{"formula": "CdAs₂ (010) surface", "sg": "Pna2₁", "case": "slab thickness = 8.5 Å", "xc": "r²SCAN", "mean nearest-neighbour (NN) spacing [Å]": 2.497, "slab thickness between the outermost nuclei [Å]": 7.265, "smallest interatomic separation [Å]": 2.314}
{"formula": "Ag3Zn3Al", "sg": "P63/m", "case": "(0001) surface, 8.9 Å film", "xc": "r²SCAN", "mean nearest-neighbour (NN) spacing [Å]": 2.737, "slab thickness between the outermost nuclei [Å]": 6.844, "smallest interatomic separation [Å]": 2.716}
{"formula": "BaCuSi", "sg": "P213", "case": "(001) surface, 6.5 Å film", "xc": "r²SCAN", "mean nearest-neighbour (NN) spacing [Å]": 2.517, "slab thickness between the outermost nuclei [Å]": 5.279, "smallest interatomic separation [Å]": 2.235}
{"formula": "IrSF", "sg": "P3m1", "case": "atomically thin sheet, 1 monolayer", "xc": "r2SCAN+D3(BJ)", "mean nearest-neighbour (NN) spacing [Å]": 2.247, "separation of the outermost nuclei along the surface normal [Å]": 2.318, "lattice constant a [Å]": 3.342}
{"formula": "Pd3ZnIn2", "sg": "P4/mmm", "case": "(101) surface, 6.0 Å film", "xc": "r²SCAN", "mean nearest-neighbour (NN) spacing [Å]": 2.629, "slab thickness between the outermost nuclei [Å]": 4.993, "smallest interatomic separation [Å]": 2.524}
{"formula": "TlCNS (010) surface", "sg": "Pbcm", "case": "slab thickness = 10.0 Å", "xc": "r²SCAN", "mean nearest-neighbour (NN) spacing [Å]": 1.722, "slab thickness between the outermost nuclei [Å]": 8.744, "smallest interatomic separation [Å]": 1.181}
{"formula": "FeAsTe (110) surface", "sg": "P2₁/c", "case": "slab thickness = 8.2 Å", "xc": "r²SCAN", "mean nearest-neighbour (NN) spacing [Å]": 2.407, "slab thickness between the outermost nuclei [Å]": 8.578, "smallest interatomic separation [Å]": 2.283}
{"formula": "ZrSc₂O (100) surface", "sg": "Cmmm", "case": "slab thickness = 4.8 Å", "xc": "r²SCAN", "mean nearest-neighbour (NN) spacing [Å]": 2.241, "slab thickness between the outermost nuclei [Å]": 2.794, "smallest interatomic separation [Å]": 2.189}